## Al2SiO5/GaN(0001) interface with a nearby oxygen vacancy, 1.1 Å into the amorphous Al2SiO5 from interface 2, the N face, (000-1), of GaN against Al2SiO5, at a site bonded to 2 Al + 1 Si, Fermi level at the VBM of GaN, against O2 molecules
HISS results
remark: one site in one model; a lower structure may be missing; not checked against measurements
formation energy, charge state +2: 0.28 eV

## V2AlC (P63/mmc), MAX-phase structure, in tension along [0001], other stresses relaxed
r2SCAN meta-GGA results
stiffness of the softest long-wavelength acoustic mode at a tensile strain of 17.5%: 43.7 GPa

## interstitial nickel impurity in amorphous hydrogenated carbon (a-C:H, 36% H), net charge -1, Fermi energy at midgap, cell average over ground-state sites
PBEsol on r²SCAN geometries results
remark: not checked against measurements; the glass is a bond-switching model
incorporation energy with respect to bulk Ni: 2.00 eV
solution energy relative to a free Ni atom: -3.46 eV

## corundum (Al2O3), ruthenium at an interstitial site (Ru_i), charge 0, spin 1, about S6 symmetry, nucleus: O with 4 Al at 1.86 to 2.13 Å and 1 Ru at 2.22 Å, 2.22 Å from the atom with the most spin, mean of 6 alike
HSE06 hybrid DFT results
remark: the ground state is unsure
¹⁷O HFC principal value A_ii (lowest in magnitude): -30.1 MHz
principal component of A(¹⁷O) with the second-largest magnitude: -30.2 MHz
¹⁷O HFC principal value A_ii (greatest in magnitude): -47.4 MHz
core-polarisation term of the isotropic ¹⁷O HFCC: 3.63 MHz

## (-111)-oriented monoclinic ZrO2 after surface hydroxylation (4.5 × 10¹⁴ OH/cm² in bridging sites), surface Zr atom (bonded to 6 O; 1.3 Å below the adsorbate-free surface's top heavy atom) beside the adsorbed product of the step O-H* + GaMe3 → O-GaMe2* + CH4, θ = 0.75 nm⁻²
PBEsol ΔSCF on r²SCAN+rVV10 geometries results
remark: its lab check passed, but had no case like this; the product may have lower forms; less sure for a transition metal in a compound
ΔBE(Zr 3d5/2) vs. the substrate peak: 0.35 eV

## Si_Zn-doped MgZnO2 (Pmc21) at 6.25% site fraction, 1.3×10²¹ Si/cm³, ordered alloy, periodic dopants in charge state q = 0, undoped lattice parameters from r2SCAN, w/o SOC
TASK on r²SCAN geometries results
remark: the same calculation in HSE06 missed its lab check
theoretical bandgap shift of the undoped host with the same number of added electrons and a uniform compensating background: -0.182 eV
absorption-edge blueshift for the pristine host with as many added electrons and a uniform compensating background: 1.354 eV
optical mass m_opt with the donors replaced by host atoms and jellium at the same free-electron count: 0.593 m_e
unscreened free-carrier plasma energy of the undoped crystal with as many electrons and a uniform neutralising background: 2.48 eV

## monoclinic HfO2 (P21/c), Lu on Hf's site next to Sn on Hf's site, charge 0, spin 1/2, about C1 symmetry, nucleus: O with 3 Hf at 2.05 to 2.13 Å, 2.76 Å from the atom with the most spin
r²SCAN on HSE06 geometries results
spin-up minus spin-down electron count in the atom's Voronoi cell: 0.029 electrons

## gas-phase protolysis Ti(CH3)2Cp2 + CH3OH → Ti(CH3O)(CH3)2Cp + CpH
r²SCAN-D4//ωB97X-D3(BJ) results
remark: the same calculation in ωB97M-V missed its lab check on transition metals' reaction enthalpies
Δ_rH(298 K): -18.3 kJ/mol

## amorphous-phase Ti30Si45C25, structure obtained by quenching the liquid
r²SCAN on PBEsol geometries results
remark: some light atoms bonded to each other; not fully relaxed; a learned potential made the glass
DOS at E_F: 0.40 states/(eV atom)

## Al3Ni2 (P-3m1), nickel vacancy (v_Ni) diffusion, self-diffusion, chemical potentials bounded by the elemental phases or spontaneous vacancy formation, competing compounds not considered
PBEsol on r²SCAN geometries results
remark: the same calculation in r2SCAN missed its lab check; the whole cell distorts, so it may depend on the cell's size; diffusion in real samples may be far faster
E_a for diffusion, equilibrium c_v, Ni-rich: 4.50 eV
E_a for diffusion, equilibrium c_v, Al-rich: 2.94 eV

## indium gallium oxide (amorphous, 1 In per 1 Ga), O atom (bonded to 1 In and 2 Ga at 1.83 to 2.24 Å) (the higher in coupling of 2 such), defect-free, melt-quenched sample 7
HSE06 on r²SCAN geometries results
remark: such values missed their lab check; a learned potential made the glass
nuclear quadrupole coupling constant C_Q of ¹⁷O: 5.58 MHz

## H on PtSi(011) (b < a < c), Si-terminated and precovered with 17.7 Pt adatoms/nm², surface cell area 1.58 nm²
rev-vdW-DF2 results
total net Bader charge summed over the adsorbate atoms: -0.06 e
work function change upon adsorption, ΔΦ: 0.00 eV
largest harmonic frequency of the adsorbed species: 1397 cm⁻¹

## a single Ag adatom on Ni(111) under 1.5% of biaxial compression
transition-state theory on RPBE results
remark: not checked against measurements; only a scale, as the barrier is under 3 kT
adatom hop rate per path along the easy diffusion direction at 25 °C: 2.3e+11 s⁻¹
adatom hop rate per path along the easy diffusion direction at 100 °C: 3.1e+11 s⁻¹
adatom hop rate per path along the easy diffusion direction at 250 °C: 4.3e+11 s⁻¹
adatom hop rate per path along the easy diffusion direction at 400 °C: 5.2e+11 s⁻¹

## α-cristobalite SiO2(101) slab with single (Q3) silanols at a coverage of 4.9 nm⁻², C atom (in a molecule with no bond to the surface; bonded to N and 3 C; one of 2 alike) of intact adsorbed W(NtBu)2(NMe2)2, θ = 0.61 nm⁻²
r²SCAN on r²SCAN+rVV10 geometries results
ground-state Bader charge of C: 0.44 e
final-state Bader charge of C, including the core-hole charge: -0.68 e
number of electrons gained by the adsorbate on core-hole formation from Bader analysis, which overestimates the charge transfer: 0.05
range of initial-state C 1s core-level shifts among like atoms (max − min): 0.26 eV

## gallium zinc oxide (amorphous, 2 Ga per 1 Zn), O atom (bonded to 1 Ga and 2 Zn; 2.25 Å from the defect) at an O vacancy (charge +2; the missing O was bonded to 2 Ga and 2 Zn; nearest metals Ga at 2.1 Å, Zn at 2.2 Å, Ga at 2.4 Å, Ga at 3.5 Å and Zn at 3.5 Å)
HSE06 on r²SCAN geometries results
remark: such values missed their lab check; a learned potential made the glass; includes a lasting rearrangement of the glass
nuclear quadrupole coupling constant C_Q of ¹⁷O: 6.61 MHz

## WSi2 (I4/mmm), sulfur hopping between interstitial positions
r²SCAN+rVV10 on rescaled r²SCAN geometries results
remark: not checked against measurements
E_m in the (001) plane (w/o ZPE): 1.05 eV
activation energy for migration in the (001) plane including r2SCAN zero-point energy: 1.03 eV

## the aqueous cleavage of the Si-O bond of Si(OH)3-OB(OH)3⁻ (a cluster model of borosilicate glass) by H3PO4 with H3O⁺, 3 further explicit waters, etchant at 1 mol/L, its parts already together, a second alternative to the lowest path found, associative path
ωB97M-V/SMD//B3LYP-D4 results
remark: this method missed its lab check
ΔG‡(25 °C, largest rise from reactants or any earlier minimum): 57.4 kJ/mol

## SiH4 adsorbed on Si-terminated CoSi2(111) precovered with 0.7 iPr-dad per nm², 1.49 nm² cell, iPr-dad: 1,4-diisopropyl-1,4-diazabutadiene
optB88-vdW//rev-vdW-DF2 results
remark: the same calculation in rev-vdW-DF2 missed its lab check on clean surfaces; the clean surface's cell may differ in width
weakening of adsorption relative to the clean surface (positive if weaker): -0.08 eV

## aqueous conversion of [Pb(HPO4)(H2O)4] (roughly square pyramidal, singlet, ligand bound by 1 phosphoryl O, protonated at phosphoryl O) to [Pb(HPO4)(H2O)2] (trigonal pyramidal, singlet, ligand bound by 1 phosphoryl O, protonated at phosphoryl O), balanced by liquid water; ligand, in any protonation state: phosphate
PBE0-D3(BJ)/SMD//B3LYP-D4 with no outer waters results
remark: not checked against measurements
standard free energy change ΔG° at 25 °C: -20.5 kJ/mol

## amorphous oxide with a metal composition of In:Ga:Zn = 1:4:1, O atom (bonded to 2 Ga and 2 Zn; 2.87 Å from the defect) at an O vacancy (charge +2; the missing O was bonded to 1 Ga and 2 Zn; nearest metals Ga at 2.2 Å, Zn at 2.4 Å, Zn at 2.6 Å, Ga at 3.2 Å and Ga at 3.5 Å)
HSE06 on r²SCAN geometries results
remark: such values missed their lab check; a learned potential made the glass; includes a lasting rearrangement of the glass
nuclear quadrupole coupling constant C_Q of ¹⁷O: 3.62 MHz

## TaN (P-6m2), vacancy-mediated migration of rhodium, substituting for N, as a complex with a vacant N site
PBEsol on r²SCAN geometries results
remark: not checked against measurements; activation energies built on it missed their lab check
E_m in the (001) plane: 3.82 eV
E_m (3D), upper bound: 4.63 eV
highest transition-state energy among the impurity hops, referenced to the ground-state impurity–vacancy complex: 3.82 eV

## cubic diamond (C), substitutional vanadium atom, charge -1, spin 1, about Td symmetry, nucleus: C with 3 C at 1.49 Å and 1 V at 1.82 Å, 1.82 Å from the atom with the most spin, mean of 4 alike
HSE06 hybrid DFT results
A(¹³C) principal value (smallest in magnitude): -12.9 MHz
¹³C hyperfine tensor eigenvalue with the second-largest absolute value: -14.5 MHz
principal ¹³C hyperfine coupling constant of largest magnitude: -14.5 MHz
core polarisation term of the ¹³C isotropic HFCC: 3.30 MHz

## amorphous Ga-Zn oxide (Ga:Zn = 1:5), Zn atom (bonded to 4 O; 3.90 Å from the defect) at an O vacancy with one H 2.4 Å away (charge -1; as H on metal; the missing O was bonded to 4 Zn; the metals nearest to the vacant site are Zn at 1.6 Å, Zn at 1.6 Å, Zn at 1.8 Å, Zn at 2.3 Å and Zn at 3.2 Å)
HSE06 on r²SCAN geometries results
remark: such values missed their lab check; a learned potential made the glass; the structure isn't a minimum in HSE06; it may ionize in a larger cell; metals trap two of the electrons, and in HSE06 such forms are almost never as stable as charge +1
C_Q (e²qQ/h) of ⁶⁷Zn: -14.8 MHz

## gas-phase ligand-exchange reaction NiCl2 + Al(C2H5)3 → Ni(C2H5)Cl + Al(C2H5)2Cl
ωB97X-D3(BJ) results
singlet TS entropy with respect to the isolated reactants (step 2 of 2, 298 K, 1 bar): -186.4 J/(mol K)
ZPE contribution to ΔH‡ referenced to infinitely separated reactants (singlet channel, step 2 of 2): 9.0 kJ/mol